First-principles data

We ran r2SCAN on Ru6Al5P (ruthenium aluminum phosphide) in C2/m and found that its N(E) within ~0.4 eV of E_F is 0.549 states/eV per atom.
When NaMg2AlS4 (sodium magnesium aluminum sulfide) in I-42m is calculated with MACE-MPA-0 (machine-learned potential), the elastic stiffness c44 is 29.17 GPa, the Hill-averaged Poisson ratio is 0.352, the v_L (polycrystal) is 5.783 km s⁻¹, the transverse elastic wave velocity in the polycrystal is 2.763 km s⁻¹ and the θ_D^el is 325.1 K.